Computed values

Task: estimate the r2SCAN result for a neutral O vacancy in PbMnO3 (C2/c) (O-rich).
Answer: ΔEf 1.96 eV

Task: estimate the HSE06 with spin-orbit coupling where it matters, averaged at 300 K, over all directions result for Sc₂TeSe₂ (Fddd, no. 70) (carriers: holes).
Answer: avg. mh* at the HSE06 level 0.30 m₀

Q: What does r2SCAN+rVV10 give for Y5SiTe4 (C2/m)?
A: The bulk modulus is 65 GPa.

Task: estimate the r2SCAN result for CdNiSnO₄ (Imma, no. 74).
Answer: enthalpy of formation -1.51 eV atom⁻¹

Q: What does r2SCAN give for HfZr₃O (R3, no. 146)?
A: The theoretical band gap Eg is 0.00 eV.

Task: estimate the r2SCAN+U result for NbWO₅ (P-1, no. 2).
Answer: theoretical minimum direct band gap 1.06 eV

Task: estimate the r2SCAN result for wolframite-type gallium tantalate (010).
Answer: E_vac − E_VBM 7.65 eV

Q: What does r2SCAN, against HSE06's band edges give for gallium at an interstitial site (Gaᵢ) in Ir₃Si₅ (P2₁/c, no. 14)?
A: The trap depth of the deepest defect level, relative to the nearest band edge is 0.62 eV.

Q: What does r2SCAN give for UGe₂ (uranium digermanide) (Cmmm, no. 65)?
A: The cell volume per atom is 21.2 Å3/atom.

Task: estimate the r2SCANh result for CaLa₁₁In₈Ga₁₂O₄₈ (F222, no. 22) (remark: the magnetic order is undecided).
Answer: maximum local moment m_max 0.11 μ_B and net magnetization 0.01 T

Task: estimate the r2SCAN+U result for Mg₈V₅O₁₆ (P-1, no. 2).
Answer: enthalpy of formation -2.77 eV atom⁻¹

Q: What does r2SCAN give for a neutral silver vacancy (V_Ag) in Ag₃AsS₄ (silver thioarsenate) (Pmn2₁, no. 31)?
A: The vacancy-induced change in total magnetic moment is 0.00 μ_B.

Q: What does r2SCAN+rVV10 give for SrBi₅O₉ (P1, no. 1) (remark: the magnetic order is undecided)?
A: The maximum local moment m_max is 0.33 μ_B, the net magnetization is 0.00 T and the energy of the lowest non-ferromagnetic order relative to the ferromagnetic state is -1 meV per magnetic atom.

Q: What does r2SCAN+rVV10 give for Mg3SeS2 (Cc)?
A: The crystal density is 2.53 g/cm^3, the energy relative to the most stable decomposition products is 50 meV/atom and the crystal binding energy relative to isolated atoms is 3.96 eV atom⁻¹.

Q: What does r2SCAN give for stannite copper zinc silicon sulfide (I-42m, no. 121)?
A: The theoretical band gap Eg is 1.66 eV.
As measured, Cu2ZnSiS4 (orthorhombic, wurtzite-derived, Pmn21) has a band gap of 3.04 eV.

Task: estimate the r2SCAN result for RuNb₁₅N₁₆ (Cm, no. 8) (spin polarization neglected).
Answer: cell volume per atom 10.7 Å3/atom